PBEsol gives AgNO3 in P21212 a density of 4.417 g/cm³, a mean distance to the nearest neighbour of 1.486 Å, a lattice constant a of 3.902 Å, a lattice constant b of 6.393 Å, a lattice constant c of 5.120 Å and a shortest distance from Ag to another atom of 2.354 Å. Experimentally, AgNO3 (orthorhombic, Pbca) has a density of 4352 kg/m³, or 4.352 g/cm³ (293 K).

r2SCAN+D3(BJ) predicts that HfTiTe6 in Pm, no. 6 has a density of 7.322 g/cm³, a mean distance to the nearest neighbour of 2.845 Å, a lattice constant a of 5.892 Å, a lattice constant b of 3.829 Å, a lattice constant c of 10.07 Å and a β of the conventional cell of 98.01 °.

r2SCAN predicts that CoAl in P4/mmm, no. 123 has a density of 6.341 g/cm³, a mean distance to the nearest neighbour of 2.445 Å, a lattice constant a of 2.822 Å, a lattice constant c of 2.825 Å and a mean distance from the Co site to its 12 nearest neighbours of 2.571 Å. As measured, CoAl (B2, Pm-3m) has a density of 6.14 g/cm³ (from lattice parameters).

r2SCAN gives Ta2Nb3W in R-3m a density of 12.52 g/cm³, a mean distance to the nearest neighbour of 2.832 Å, a lattice constant a of 5.374 Å, a lattice constant c of 13.12 Å and a mean distance from the W site to its 6 nearest neighbours of 2.681 Å.

r2SCAN gives NbRu2Al in Fm-3m, no. 225 (uniaxial strain ∥ [001]: +1.6%) a density of 9.106 g/cm³, a mean distance to the nearest neighbour of 2.672 Å, a shortest distance from Ru to its first shell of neighbours of 2.672 Å, a longest distance from Ru to its first shell of neighbours of 2.672 Å and a mean transverse strain of -0.405 %.

r2SCAN gives Mg3Zn3S2TeSe3 in Cm, no. 8 a density of 3.977 g/cm³, a mean distance to the nearest neighbour of 2.448 Å, a lattice constant a of 17.81 Å, a lattice constant b of 4.101 Å, a lattice constant c of 8.204 Å and a β of the conventional cell of 103.5 °.

r2SCAN gives Nb2IrRh in P4/mmm, no. 123 a density of 12.68 g/cm³, a mean distance to the nearest neighbour of 2.792 Å, a lattice constant a of 2.856 Å, a lattice constant c of 7.722 Å and a mean distance from the Rh site to its 12 nearest neighbours of 2.816 Å.

r2SCAN gives WRuCoPt in Pmmm, no. 47 a density of 16.28 g/cm³, a mean distance to the nearest neighbour of 2.647 Å, a lattice constant a of 3.736 Å, a lattice constant b of 3.750 Å, a lattice constant c of 3.924 Å and a mean distance from the Pt site to its 12 nearest neighbours of 2.690 Å.

HSE06 gives MgCdSeS in I41md a density of 5.036 g/cm³, a mean distance to the nearest neighbour of 2.650 Å, a lattice constant a of 5.461 Å, a lattice constant c of 10.96 Å, a mean distance from S to its 6 nearest neighbours of 2.703 Å and a mean distance from Se to its 6 nearest neighbours of 2.768 Å.

r2SCAN predicts that MgCd4S2Se3 in R3m, no. 160 has a density of 4.785 g/cm³, a mean distance to the nearest neighbour of 2.579 Å, a lattice constant a of 4.232 Å, a lattice constant c of 52.02 Å and a mean distance from the Cd site to its 4 nearest neighbours of 2.610 Å.

r2SCAN gives RbAuS in P-6m2, no. 187 a density of 6.493 g/cm³, a mean distance to the nearest neighbour of 2.835 Å, a lattice constant a of 4.312 Å, a lattice constant c of 4.995 Å and a mean distance from the Au site to its 3 nearest neighbours of 2.489 Å.

r2SCAN gives ZrHfRu2 in Fm-3m, no. 225 a density of 11.46 g/cm³, a mean distance to the nearest neighbour of 2.811 Å, a lattice constant a of 6.491 Å and a mean distance from the Hf site to its 8 nearest neighbours of 2.811 Å.

r2SCAN gives CoAl3 in P4/mmm, no. 123 a density of 4.214 g/cm³, a mean distance to the nearest neighbour of 2.522 Å, a lattice constant a of 2.731 Å, a lattice constant c of 7.390 Å and a mean distance from the Co site to its 12 nearest neighbours of 2.545 Å.

r2SCAN gives TaNb2RuN4 in P3m1 a density of 10.10 g/cm³, a mean distance to the nearest neighbour of 2.171 Å, a lattice constant a of 2.951 Å, a lattice constant c of 11.42 Å and a mean distance from the Ru site to its 6 nearest neighbours of 2.319 Å.

PBEsol predicts that L21 NbRu2Ga has a density of 10.54 g/cm³, a mean distance to the nearest neighbour of 2.653 Å, a lattice constant a of 6.127 Å and a mean distance from the Ga site to its 8 nearest neighbours of 2.653 Å.

r2SCAN predicts that Fr2NaScBr2Cl4 in I4/mmm, no. 139 has a density of 4.292 g/cm³, a mean distance to the nearest neighbour of 2.818 Å, a lattice constant a of 7.533 Å, a lattice constant c of 11.12 Å and a mean distance from the Na site to its 6 nearest neighbours of 2.851 Å.

r2SCAN gives MgZrRu4 in F-43m, no. 216 (+1% biaxial strain parallel to (001)) a density of 8.962 g/cm³, a mean distance to the nearest neighbour of 2.695 Å, a shortest distance from Mg to its first shell of neighbours of 2.974 Å, a longest distance from Mg to its first shell of neighbours of 3.151 Å and a strain normal to the (001) plane of -1.549 %.

r2SCAN gives W3Te in Pm-3n, no. 223 a density of 16.61 g/cm³, a mean distance to the nearest neighbour of 2.646 Å, a lattice constant a of 5.140 Å and a mean distance from the W site to its 14 nearest neighbours of 2.986 Å.

HSE06 gives Rb2MnCl4Br2 in I4/mmm a density of 3.227 g/cm³, a mean distance to the nearest neighbour of 2.622 Å, a lattice constant a of 7.305 Å, a lattice constant c of 10.17 Å and a mean distance from the Rb site to its 12 nearest neighbours of 3.643 Å.

r2SCAN predicts that Ti3Ga2 in R-3m, no. 166 has a density of 5.854 g/cm³, a mean distance to the nearest neighbour of 2.672 Å, a lattice constant a of 4.428 Å, a lattice constant c of 14.19 Å and a mean distance from the Ga site to its 14 nearest neighbours of 2.944 Å.

r2SCAN predicts that FeNiF6 in R-3, no. 148 has a density of 4.108 g/cm³ and a lattice constant c of 13.24 Å.

r2SCAN predicts that Pb2Ge3Si3 in Amm2, no. 38 has a density of 5.789 g/cm³, a mean distance to the nearest neighbour of 2.508 Å, a lattice constant a of 4.162 Å, a lattice constant b of 8.284 Å, a lattice constant c of 11.92 Å and a mean distance from Pb to its 4 nearest neighbours of 2.646 Å.

HSE06 gives Be2Cd3STe4 in Imm2, no. 44 a density of 5.447 g/cm³, a mean distance to the nearest neighbour of 2.452 Å, a lattice constant a of 4.236 Å, a lattice constant b of 21.14 Å, a lattice constant c of 6.113 Å and a mean distance from Be to its nearest neighbour of 2.105 Å.

r2SCAN gives MgAgP in P4/nmm, no. 129 a density of 5.115 g/cm³, a mean distance to the nearest neighbour of 2.617 Å, a lattice constant a of 3.959 Å, a lattice constant c of 6.760 Å and a mean distance from the P site to its 9 nearest neighbours of 2.756 Å.